According to r2SCAN ΔSCF on HSE06 geometries, an O atom (bonded to 2 Si at 1.64 Å with an angle of 134°; 2.7 Å from the defect's centre; 0.2 Å into the amorphous SiO2 from the interface) at a regular Si-Si bond with added H (charge +1; 1.2 Å into the Si from the interface) in a stack of SiO2/Si(001) structure after nitridation (remark: atoms' shifts narrowly missed their lab check; one small model of the interface) has a core-level O 1s binding-energy shift (relative to the mean line inside the amorphous SiO2 without the defect) of -0.04 eV.

At the RPBE on rescaled rev-vdW-DF2 geometries level, one I-for-Si substitution 0.5 Å deep in tetragonal MoSi2(112) with Si termination (I relaxes off the site) (remark: the same calculation in rev-vdW-DF2 missed its lab check on pure metals) shows a substitution energy (I taken from gaseous HI minus ½ H2, Si returned to solid Si) of -0.13 eV and a segregation energy (from the like site 4.4 Å deep, negative if this site is favored) of -4.51 eV.

At the r2SCAN+rVV10 level, a rearranged model of OH-containing a-InGaZnO4 with HF adsorbed at an areal density of 0.9 nm⁻² (1.16 nm² cell) (remark: one patch of a glass that a learned potential made) shows a mean Bader charge (added H bonded to 1 O) of 0.61 e and a mean H-O bond length (added H bonded to 1 O) of 0.962 Å.

According to PBE0-D3(BJ)//ωB97X-D3(BJ), the gas-phase dissociative ionization e⁻ + Co(tmeda) → Co⁺ + tmeda + 2 e⁻ (tmeda: tetramethylethylenediamine) (remark: not checked against measurements; a ground state's spin is unsure) has a thermochemical threshold energy at 0 K of 8.60 eV.

According to r2SCAN+rVV10, the reaction AsH3(g) → AsH2* + H* (dissociative adsorption) at the two atoms of one dimer (bare Si and bare Si) on clean Si(001)-(2×1) surface with a nearby Sn atom in the nearest equivalent top site without a bond to the reaction site (2.36 nm² cell) (remark: not checked against measurements; the adsorbed state is at another site) has an adsorption energy before reaction (negative if bound) of -1.00 eV.

According to LDA on r2SCAN+rVV10 geometries, a free-standing rutile (P42/mnm) TiO2(110) slab with 4 cation layers (in-plane lattice relaxed, with areas as cut, bare) (remark: not checked against measurements) has a surface energy (mean of both faces) of 0.73 J/m² and a magnitude of the difference between its faces' vacuum levels of 0.00 eV.

According to ωB97M-V//ωB97X-D3(BJ), the gas-phase dissociation CF3SF5 → SF5CF2 + F (parent molecule: trifluoromethylsulfur pentafluoride) (remark: not checked against measurements) has a bond dissociation energy at 0 K of 5.27 eV.

At the r2SCAN ΔSCF on r2SCAN+rVV10 geometries level, an F atom (bonded to Si of the surface; one of 2 alike) of reacted NF3 (split into FN (on Si) and 2 × F (on Si)) on Si(100)-(2×1):H with H–Si–Si–H dimers (coverage 0.85 per nm²) (remark: not checked against measurements; other products may be lower) shows a core-level F 1s binding-energy shift (relative to F bonded to N in gaseous NF3) of -3.84 eV, an initial-state part of the F 1s shift (relative to F bonded to N in gaseous NF3) of -2.30 eV and a final-state (screening) part of the F 1s shift (relative to F bonded to N in gaseous NF3) of -1.54 eV.

At the HSE06 level, interstitial F paired with a Ga monovacancy (F_{i}–V_{Ga}) in GaN (gallium nitride) (charge +1, spin 3/2, about C3v symmetry, nucleus: F with 1 N at 1.46 Å, part of the defect, 2.58 Å from the atom with the most spin) (remark: a state with opposed spins is lower; the ground state is unsure; in a test radical the isotropic part was over 25% off the all-electron value) shows a principal ¹⁹F hyperfine value (smallest in size) of 143 MHz, a principal ¹⁹F hyperfine value (middle in size) of 176 MHz, a principal ¹⁹F hyperfine value (largest in size) of 176 MHz and a core-polarization part of the isotropic ¹⁹F hyperfine coupling of -16.6 MHz.

At the PBE0-D3(BJ)/SMD//B3LYP-D4 level, the aqueous cleavage of the Si-N bond of Si(NH2)2F-NHSiH3 (a cluster model of silicon nitride) by H2O2 (keeping its O-O bond) (3 further explicit waters, etchant at 1 mol/L, associative path) (remark: this method missed its lab check) shows a Gibbs energy of the fifth transition state relative to the separated reactants (Si-O forms, 25 °C) of 26.4 kJ/mol, a Gibbs energy of the fifth intermediate relative to the separated reactants (adduct, 25 °C) of -28.7 kJ/mol, a Gibbs energy of the sixth intermediate relative to the separated reactants (adduct, 25 °C) of -8.5 kJ/mol, a Gibbs energy of the seventh transition state relative to the separated reactants (H transfer, 25 °C) of 5.6 kJ/mol, a Gibbs energy of the seventh intermediate relative to the separated reactants (adduct, 25 °C) of -2.0 kJ/mol and a Gibbs energy of the eighth transition state relative to the separated reactants (Si-N breaks, 25 °C) of 10.1 kJ/mol.

According to HSE06 on r2SCAN geometries, an O atom (bonded to 1 In, 1 Ga and 2 Zn; 2.81 Å from the defect) at an O vacancy holding one H (charge +1; as H on metal; the missing O was bonded to 1 In, 1 Ga and 1 Zn; nearest metals Ga at 1.7 Å, Zn at 1.9 Å, In at 2.9 Å, Zn at 3.5 Å and Ga at 3.5 Å) in amorphous multicomponent oxide with In, Ga and Zn cations in a mole ratio of 1:2:1 (remark: such values missed their lab check; a learned potential made the glass; includes a lasting rearrangement of the glass) has a quadrupole coupling C_Q of ¹⁷O of 2.81 MHz.

According to harmonic transition-state theory on optB88-vdW//rev-vdW-DF2, the reaction SiF2CH3* → CH3* + SiF2* on Si-terminated IrSi(011) (axes b < a < c) (remark: the same calculation in rev-vdW-DF2 missed its lab check on barriers) has a log10 of the forward rate constant in s⁻¹ (200 °C) of 5.5, a log10 of the forward rate constant in s⁻¹ (300 °C) of 6.8, a log10 of the forward rate constant in s⁻¹ (400 °C) of 7.7 and a log10 of the backward rate constant in s⁻¹ (300 °C, per site at unit coverages) of 2.0.

According to r2SCAN+rVV10 on r2SCAN geometries, an Ge atom dissolved interstitially in amorphous SiO2 (mean over cells' lowest sites) (remark: not checked against measurements; a learned potential made the glass) has a transition level above valence band (+2/+1) of 2.22 eV and a transition level above valence band (+1/0) of 2.95 eV.

According to LAK on r2SCAN geometries, an O atom (bonded to 1 In, 1 Ga and 1 Zn; 2.38 Å from the defect) at an O vacancy holding one H (charge -1; as H on metal; the missing O was bonded to 1 In, 1 Ga and 2 Zn; nearest metals Zn at 1.4 Å, Ga at 1.6 Å, Zn at 2.3 Å, In at 2.4 Å and Ga at 3.4 Å) in amorphous In-Ga-Zn oxide (In:Ga:Zn = 1:3:2) (remark: such values missed their lab check; a learned potential made the glass; it may ionize in a larger cell; metals trap two of the electrons, and in HSE06 such forms are almost never as stable as charge +1) has a quadrupole coupling C_Q of ¹⁷O of 5.33 MHz.

According to PBEsol, randomly placed Cl atoms on C sites in TaC (Fm-3m) (12.0 per 100 lattice sites, or 24% of the C sites) (remark: the lattice partly rebuilt itself on relaxing; a cell changed shape, which a film might not allow; not fully relaxed) has a root-mean-square displacement of the atoms from their lattice sites of 0.43 Å and a largest principal strain against the perfect crystal at equal volume (in any cell, uncertain by up to 2 points) of 9.8 %.

According to r2SCAN+rVV10, SiH2(NMe2)2 adsorbed on bare Ir(111) (coverage 0.98 per nm², intact) (remark: at best metastable, as a reacted form is lower in r2SCAN+rVV10) has a deformation energy of the surface of 0.01 eV, a deformation energy of the adsorbate of 0.18 eV, an interaction energy of the deformed adsorbate and surface of -1.41 eV and a nonlocal dispersion term of the adsorption energy of -0.71 eV.

At the rev-vdW-DF2 level, Zn in place of one Ru atom 4.2 Å below the Ru(0001) surface shows a height of Zn above the clean surface's top atoms of -4.21 Å, a displacement of Zn from the lattice site of 0.02 Å, a distance from Zn to the nearest Ru of 2.67 Å, a Bader charge of Zn of 0.26 e and a largest displacement of a host atom of 0.04 Å.

According to transition-state theory on rev-vdW-DF2//r2SCAN+rVV10, the etch step (*N)Si(OH)3 + H2O(g) → *NH + Si(OH)4(g) (H2O breaking the last Si-N back bond; once the site has reacted with 2 H2O) on amorphous Si3N4 with 4.3 NH2 and 4.3 NH per nm² (at the Si that starts bonded to O at 1.62, O at 1.64, O at 1.64 and N at 1.75 Å, whose 1.75 Å bond breaks, 1.16 nm² cell) (remark: r2SCAN+rVV10 missed its lab check on barriers; its edge-sharing tetrahedra may be unusually reactive; one patch of a glass that a learned potential made; one site of one small amorphous model; the surface is metastable, as it has a lower form) has a log10 of the rate of crossing the barrier in s⁻¹ (from the gas at 1 Torr, per free site, 25 °C) of -15.7, a log10 of the rate of crossing the barrier in s⁻¹ (from the gas at 1 Torr, per free site, 250 °C) of -8.1, a log10 of the rate of crossing the barrier in s⁻¹ (from the gas at 1 Torr, per free site, 600 °C) of -3.9, a log10 of the rate constant of crossing the barrier in s⁻¹ (from the adsorbed state, 25 °C) of -12.3, a log10 of the rate constant of crossing the barrier in s⁻¹ (from the adsorbed state, 250 °C) of -1.9 and a log10 of the rate constant of crossing the barrier in s⁻¹ (from the adsorbed state, 600 °C) of 3.6.

At the r2SCAN with spin–orbit coupling + Boltzmann transport with a constant relaxation time level, Y2Mo3Si4 (#14) (r2SCAN structure, axes c < a < b) (remark: the same calculation in r2SCAN missed its lab check on Hall coefficients for a constant mean free path) shows an ordinary weak-field Hall coefficient at 295 K (negative if electron-like) (averaged over directions) of -13.5 ×10⁻¹⁰ m³/C.

According to r2SCAN+rVV10//rev-vdW-DF2, H scission step SiH2OC(CH3)(CHC(CH3)(O))* → SiHOC(CH3)(CHC(CH3)(O))* + H* on the Co/Si termination of CoSi2(110) (remark: not checked against measurements) has a reaction energy (each species adsorbed separately) of 0.12 eV.

According to transition-state theory on RPBE//r2SCAN+rVV10, the reaction SiH2(g) + H* → SiH3* (insertion in a surface bond) at a surface C atom at a step's edge on H-passivated 4H-SiC(0001) surface with bilayer steps (2.62 nm² cell) (remark: not checked against measurements; a barrierless path may exist; a structure isn't fully relaxed) has a log10 of the rate of crossing the barrier in s⁻¹ (from the gas at 1 Torr, per free site, 1100 °C) of -0.9, a log10 of the rate of crossing the barrier in s⁻¹ (from the gas at 1 Torr, per free site, 1350 °C) of -0.3 and a log10 of the rate of crossing the barrier in s⁻¹ (from the gas at 1 Torr, per free site, 1600 °C) of 0.2.

According to detailed balance with unit sticking on rev-vdW-DF2, AlH2Cl adspecies on the Al termination of Al3Ta(110) (remark: this method missed its lab check on binding energies) has a log10 of the desorption rate constant in s⁻¹ (200 °C) of -4.5, a log10 of the desorption rate constant in s⁻¹ (300 °C) of -0.8 and a log10 of the desorption rate constant in s⁻¹ (400 °C) of 1.8.

According to r²SCAN, tetragonal (P42/nmc) HfO2 with Mg on 6.25% of the cation sites and compensating vacancies on 3.12% of the O sites (clamped to the polar phase's (111) plane at 0% biaxial strain, in its own lowest orientation, one quasi-random Hf30Mg2O62 cell) (remark: not checked against measurements; the tetragonal cell is distorted, and is tetragonal only on average) has a shortest edge of the pseudocubic cell of 5.058 Å, a middle edge of the pseudocubic cell of 5.083 Å and a longest edge of the pseudocubic cell of 5.141 Å.

According to HSE06 on r2SCAN+rVV10 geometries, a free-standing (100) slab of antipolar orthorhombic (Pbca) ZrO2 with 2 cation layers (indexed on a 10.1 × 5.3 × 5.1 Å cell, bare) (remark: not checked against measurements; the k-mesh can miss a band edge) has an electron affinity (from the bulk band edge, mean of both faces) of 2.58 eV.